Calculated properties

Within N12, a HfMoO4(1 1 0) slab (I4_1/amd, No. 141) (d_slab = 7.0 Å) is found to have a net magnetic moment μ of 0.33 Bohr magnetons per atom.
The (001) surface of FeNb2O6 (C2/m) (17.9 Å film) was studied in HSE06, where its net magnetic moment μ equals 0.44 Bohr magnetons per atom.
Within PBEsol, a film, in (100) orientation, of Pt4Ni4Ga (thickness: approx. 8 Å, indexing: ordered cell, substitution: Fe for outermost Ni) is found to have a net magnetic moment μ of 0.85 Bohr magnetons per atom.
Ti4SnTe8 (F-43m) was studied in r2SCAN, where its net magnetic moment μ equals 0.27 Bohr magnetons per atom.
Within PBEsol, the (110) surface of Co4PdAl5 (P4/mmm) (6.0 Å film) is found to have a net magnetic moment μ of 0.15 Bohr magnetons per atom.
Within PBEsol, Co4Cu3 (R-3m) is found to have a net magnetic moment μ of 0.92 Bohr magnetons per atom.
Within PBEsol+U+SOC, Pr2O2S (praseodymium oxysulfide) (P-3m1, No. 164) is found to have a net magnetic moment μ of 0.77 Bohr magnetons per atom.
a Ta5Co(1 0 0) slab (C2/m, No. 12) (d_slab = 9.6 Å) was studied in PBEsol, where its net magnetic moment μ equals 0.14 Bohr magnetons per atom.
Within r2SCAN, a HfFePtAl(1 1 0) slab (F-43m, No. 216) (d_slab = 10.9 Å) is found to have a net magnetic moment μ of 0.40 Bohr magnetons per atom.
Np2AsP (P4/mmm, No. 123) was studied in OFR2, where its net magnetic moment μ equals 1.93 Bohr magnetons per atom.
RbMgCrF6 (P312) was studied in r2SCAN, where its net magnetic moment μ equals 0.33 Bohr magnetons per atom.
Within PBEsol, the (110) surface of RuCo2Al (Fm-3m) (8.2 Å film) is found to have a net magnetic moment μ of 0.91 Bohr magnetons per atom.
Within r2SCAN, Ti3VPd8 (C2/m, No. 12) is found to have a net magnetic moment μ of 0.16 Bohr magnetons per atom.
RhCo3 (P4/mmm, No. 123) was studied in N12, where its net magnetic moment μ equals 1.35 Bohr magnetons per atom.
Within LDA, a Rh3Co7(0 1 0) slab (Amm2, No. 38) (d_slab = 12.8 Å) is found to have a net magnetic moment μ of 1.41 Bohr magnetons per atom.
BaSr2CrF8 (P-1) was studied in PBEsol+SOC, where its net magnetic moment μ equals 0.33 Bohr magnetons per atom.